| formula | space group | case | method | remark | bulk modulus [GPa] |
|---|---|---|---|---|---|
| VNbFe4 | F-43m | - | r²SCAN | doubtful: the cells may be in different spin or electronic states, so their differences needn't come from the stated change | 168 |
| CoFe5Pd6 | #71 | - | EAM (force field) | - | 179 |
| antifluorite Li2Te | - | - | r²SCAN | - | 27 |
| ordered In0.8Al0.2P | #119 | - | GFN1-xTB (tight binding) | - | 69 |
| Fe7Ni2 | #164 | - | EAM (force field) | - | 160 |
| AsCoCu | #216 | - | GGA-PBEsol | - | 157 |
| ordered CaSrSi0.5Ge0.5 | #115 | - | GGA-PBEsol | - | 34 |
| Mn8Ru3Pd | P4/mmm | - | GGA-PBEsol | doubtful | 181 |
| CoFe2Pd3 | #8 | - | MACE-MPA-0 (machine-learned potential) | - | 158 |
| ordered InSn0.5Ge0.5Te2 | #2 | P-1 ordering | MACE-MPA-0 (machine-learned potential) | - | 39 |
| Mn3NiSi4Y2 | #115 | - | r²SCAN | doubtful | 122 |
| Ti5Ir6Al | Immm | - | GGA-PBEsol | - | 249 |
| Fe4MnPd3 | P4/mmm | - | PET-OMat-S (machine-learned potential) | - | 173 |
| Cl3InK | #148 | - | r²SCAN | - | 18 |
| AgPdY2 | #225 | keeping the Sc2PdAg lattice | PET-OMat-S (machine-learned potential) | - | 158 |
| Al4Cu5Ni | #156 | - | SevenNet-l3i5 (machine-learned potential) | - | 133 |
| AgMnSe4Sn | #74 | - | GGA-PBEsol | - | 59 |
| ordered Hg0.25Zn0.75S0.5Se0.5 | #25 | - | HSE12s | - | 66 |
| Cu2MnPt2 | #166 | - | GGA-PBEsol | not the ground state | 187 |
| MoO12Y6 | #148 | - | GGA-PBEsol | - | 154 |
| L10 IrV | #123 | - | r²SCAN | - | 297 |
| Al5P2As2Sb | C2 | on the lattice of Ga5P2As2Sb | GGA-PBEsol | - | 79 |
| HfMnRhRu | P-42m | - | PET-OMat-S (machine-learned potential) | - | 180 |
| AlLu4Mg3 | #123 | keeping the Mg3Sc4Al lattice | GGA-PBEsol | - | 72 |
| AlBa2Bi5 | #107 | - | GGA-PBEsol | - | 37 |
| Cu3LuNi4O12 | #204 | - | GGA-PBEsol | - | 231 |
| ordered La2Ni3PtSi0.5Ge3.5 | #121 | - | r²SCAN | - | 126 |
| BrEuO | #166 | - | SevenNet-l3i5 (machine-learned potential) | - | 22 |
| Se4Y3 | #166 | - | r2SCAN+rVV10 | - | 38 |
| Ba2Bi2Hg | #72 | - | SevenNet-l3i5 (machine-learned potential) | - | 24 |
| As2Ni8P | #12 | - | GGA-PBEsol | - | 203 |
| InGaAl8As4Bi6 | Pm | - | PET-MAD-S 1.6 (machine-learned potential) | - | 50 |